First-principles data

Calculations on CrIrO4 (space group I41md, No. 109) with r2SCAN yield a modulus of rigidity of 109 GPa and a Young modulus of 286 GPa.

Calculations on LiHfSe2 (space group P-3m1, No. 164) with G0W0 from r²SCAN yield a reduction in band dispersion at EF by G₀W₀ corrections to r²SCAN of 2 %, a G0W0 occupied bandwidth (r2SCAN starting point) of 1.12 eV and a G_0W_0(r²SCAN) QP spectral weight Z at the Fermi energy of 0.669.

With r²SCAN, with independent particles, we obtain for Sc5WRu6 (space group Cmmm) a thin-film extinction coefficient (k) at λ = 193 nm of 2.88, a film n at 193 nm of 1.09 and a layer thickness d (OD = 3, λ = 193 nm) of 38 nm.

Calculations on HfSiAs (space group P4/nmm, No. 129) with r2SCAN yield a K0 of 131 GPa.